First-principles data

Calculations on Mg<sub>2</sub>Y (P6<sub>3</sub>/mmc) with TPSS (remark: doubtful: it includes the strain energy of another functional's geometry) yield a formation energy from the elements of 0.05 eV per atom.
With vdW-DF-C09, we obtain for C<sub>2</sub>GeSn<sub>3</sub> (Imm2) a formation energy from the elements of 0.69 eV per atom.
Calculations on Ni2Ag3Cu11 (P3m1) with DFT-LDA yield a formation energy from the elements of 0.11 eV per atom.
Calculations on GeMg<sub>2</sub>O<sub>6</sub>Si (Cc) with PBE+D3(BJ) (remark: doubtful: it includes the strain energy of another functional's geometry) yield a formation energy from the elements of -2.44 eV per atom.
Calculations on Hg<sub>3</sub>S<sub>2</sub>Se (P3m1) with GGA-PBEsol (remark: doubtful) yield a formation energy from the elements of -0.18 eV per atom.
With r2SCAN meta-GGA, we obtain for HfMn<sub>2</sub>O<sub>9</sub>Sr<sub>3</sub> (P4/mmm) (remark: not the ground state) a formation energy from the elements of -2.95 eV per atom.
Calculations on AuAgSn (R3m) with GGA-PBE (remark: doubtful: it includes the strain energy of another functional's geometry) yield a formation energy from the elements of 0.05 eV per atom.
Calculations on HfTiPt2S8 (C2/m) with r2SCAN meta-GGA yield a formation energy from the elements of -0.97 eV per atom.
Calculations on Al<sub>2</sub>GaInSb<sub>4</sub> (P1) (P1 order with 54% unlike pairs) with PET-OMAD-S+D3(BJ) (machine-learned potential) yield a formation energy from the elements of -0.02 eV per atom.
With r2SCAN meta-GGA, we obtain for Cu<sub>2</sub>InO<sub>4</sub>Sc (P2/m) a formation energy from the elements of -1.97 eV per atom.
Experimentally, MgTi2O5 (Cmcm) has a formation enthalpy of -2509.3 kJ/mol (298 K, solution calorimetry). Calculations on karrooite (MgTi2O5) (Cmcm) with revPBE (remark: doubtful: it includes the strain energy of another functional's geometry) yield a formation energy from the elements of -2.83 eV per atom.
With GGA-PBE, we obtain for PbSeSn<sub>4</sub>Te<sub>4</sub> (I4mm) a formation energy from the elements of -0.32 eV per atom.
Measurements on Mo5Si3 (I4/mcm) find a formation enthalpy of -285 kJ/mol (298 K). With PET-OMat-S (machine-learned potential), we obtain for Mn5Si3-type Mo<sub>5</sub>Si<sub>3</sub> a formation energy from the elements of -0.28 eV per atom.
With PBEsol+D3, we obtain for Zn3SeTe2 (P3m1) a formation energy from the elements of -0.30 eV per atom.
With PBE+U, we obtain for Ba<sub>3</sub>MnO<sub>9</sub>Ru<sub>2</sub> (P6<sub>3</sub>/mmc) a formation energy from the elements of -2.38 eV per atom.
In experiments on CSi (P63mc), the formation enthalpy is -66.6 kJ/mol (4H). Calculations on 4H-CSi with DFT-LDA yield a formation energy from the elements of -0.28 eV per atom.
With MACE-MPA-0 (machine-learned potential), we obtain for InOY<sub>3</sub> (Pm-3m) a formation energy from the elements of -1.50 eV per atom.
Calculations on BiCa<sub>2</sub>O<sub>6</sub>Ta (I4/m) with r2SCAN meta-GGA (remark: doubtful: it includes the strain energy of another functional's geometry) yield a formation energy from the elements of -2.69 eV per atom.
Calculations on Cd3ZnSSe3 (Pm) with AM05 (remark: doubtful: it includes the strain energy of another functional's geometry) yield a formation energy from the elements of -0.59 eV per atom.
Calculations on GePt<sub>4</sub>Si<sub>3</sub> (Pm) with WC (remark: doubtful: it includes the strain energy of another functional's geometry) yield a formation energy from the elements of -0.66 eV per atom.
Calculations on O<sub>6</sub>SnSrTi<sub>2</sub> (P4mm) with GGA-PBE yield a formation energy from the elements of -2.70 eV per atom.
Calculations on a sheet of SSeW with MACE-MPA-0 (machine-learned potential) yield a formation energy from the elements of -0.69 eV per atom.
Calculations on GaInP<sub>2</sub> (P4/mmm) with PW91 yield a formation energy from the elements of 0.20 eV per atom.
With vdW-DF-C09, we obtain for rhombohedral double perovskite Ba<sub>2</sub>BiO<sub>6</sub>Ta a formation energy from the elements of -2.95 eV per atom.
With GGA-PBEsol, we obtain for PbGeSiN4 (I212121) (remark: doubtful) a formation energy from the elements of -0.08 eV per atom.
Calculations on AuBiNa<sub>4</sub>S<sub>4</sub> (C2/m) with GGA-PBEsol yield a formation energy from the elements of -0.65 eV per atom.
With GGA-PBE, we obtain for NaLaPd10 (P6/mmm) (remark: doubtful: it includes the strain energy of another functional's geometry) a formation energy from the elements of -0.26 eV per atom.
With GGA-PBEsol, we obtain for a sheet of Se<sub>8</sub>Ta<sub>3</sub>Ti (remark: doubtful: it includes the strain energy of another functional's geometry) a formation energy from the elements of -0.84 eV per atom.
With LAK, we obtain for MgS<sub>3</sub>Se<sub>3</sub>Zn<sub>5</sub> (Pm) (remark: doubtful: it includes the strain energy of another functional's geometry) a formation energy from the elements of -1.07 eV per atom.
With GGA-PBEsol, we obtain for As<sub>2</sub>CaIr<sub>2</sub> (I4/mmm) a formation energy from the elements of -0.53 eV per atom.
Calculations on SnSiC2 (P3m1) with GGA-PBE yield a formation energy from the elements of 0.42 eV per atom.
With GGA-PBEsol, we obtain for Ti2Sn3O10 (Cmmm) (remark: doubtful: it includes the strain energy of another functional's geometry) a formation energy from the elements of -2.12 eV per atom.